First-principles data

Eu₂GeSe₄ (P2₁, no. 4) was studied in PBEsol+U (remark: signs depend on the cell's orientation), where its piezoelectric coefficient d14 equals 0.2 pC/N, its piezoelectric coefficient d16 equals -4.8 pC/N, its piezoelectric coefficient d21 equals 2.8 pC/N, its piezoelectric coefficient d22 equals -13.6 pC/N, its piezoelectric coefficient d23 equals 1.5 pC/N and its piezoelectric coefficient d25 equals 4.3 pC/N.

Within DFT-HSE06, SrHgAs₂O₇ (P-1, no. 2) is found to have an optical permittivity ε_opt of 3.31, a refractive index (RI) of 1.82, a birefringence of 0.074, a sub-bandgap reflectance of 0.085 and a high-frequency polarizability α∞ of 16.1 Å³ per formula unit.

barium squarate (I4/mcm, no. 140) was studied in DFT-r2SCAN, where its single-axis rms displacement u_rms (Ba, 298 K) equals 0.107 Å, its single-axis rms displacement u_rms (C, 298 K) equals 0.109 Å and its single-axis rms displacement u_rms (O, 298 K) equals 0.131 Å.

Within r2SCAN+SOC, electrons in the conduction band of K₂Se₂O₇ (C2/c, no. 15) is found to have a Seebeck coefficient (1e+18 cm⁻³ doping, 300 K) of -456 μV K⁻¹, a Seebeck coefficient (1e+19 cm⁻³ doping, 300 K) of -262 μV K⁻¹, a Seebeck coefficient (1e+20 cm⁻³ doping, 300 K) of -99 μV K⁻¹ and a Seebeck coefficient (1e+21 cm⁻³ doping, 300 K) of -23 μV K⁻¹.